First-principles data

With PBE+D3(BJ), we obtain for an ultrathin sheet of Sn2GeSSe5 in Cm (3-layer-thick film) (remark: doubtful) an electron affinity χ of 5.5 eV.
With HSE06, we obtain for an ultrathin sheet of BiSbTe3 in R3m (2-layer-thick film) (remark: doubtful) an electron affinity χ of 4.4 eV.
Calculations on the (11-20) InGa2PAs2 surface in P3m1 (10.3 Å thin film) with PBE0 yield an electron affinity χ of 3.5 eV.
With r2SCAN+rVV10, we obtain for an ultrathin sheet of GeSb2Se2Te2 in R3m (2-layer-thick film) (remark: doubtful) an electron affinity χ of 4.6 eV.
Calculations on the (001) surface of LaAsO3 in P21/m (18.2 Å film) with PBEsol yield an electron affinity χ of 2.5 eV.
With MS2, we obtain for a (010)-cut slab of GaAl2As3 (thickness ≈ 12 Å, indexed as {110} in the underlying cubic cell, Sb substituted for the outermost As) an electron affinity χ of 4.0 eV.
With r2SCAN, we obtain for an ultrathin sheet of Mo4Se7S (remark: doubtful) an electron affinity χ of 3.8 eV.
With r2SCAN, we obtain for the (11-20) surface of CdZnTe2 in P3m1 (8.8 Å film) an electron affinity χ of 3.4 eV.
With PBEsol, we obtain for the (11-20) InGa2Al2As5 surface in R3m (6.2 Å thin film) an electron affinity χ of 4.8 eV.
With HSE06, we obtain for the (100) HfTiO4 surface in I-4m2 (7.8 Å thin film) an electron affinity χ of 3.3 eV.
Calculations on the (100) Zn5S2Se2Te surface in I-4m2 (8.1 Å thin film) with AM05 yield an electron affinity χ of 3.4 eV.
With PBEsol, we obtain for the (010) Pb2STe surface in C2/m (17.6 Å thin film) an electron affinity χ of 3.9 eV.